Simulation summary

We ran HSE06@PBE on Cl4I2Li3Na3(110) (P2/m, monoclinic) (slab thickness = 3.5 Å) and found that its IP is 6.88 eV. We ran PBE on the (0001) surface of CaMg2Sb2 (P-3m1) (22.7 Å film) and found that its surface energy γ is 0.51 J/m².